First-principles data

Calculations on AgBiSCl₂ (Cmcm, No. 63) with DFT (r2SCAN) yield a hole effective mass (harmonic mean over directions) of 0.865 m₀.